* BaAl4 (I4/mmm), neutral Al self-interstitial (Al_i), 25-site supercell: PBE density of states within about 0.4 eV of the Fermi energy 0.354 states/eV per atom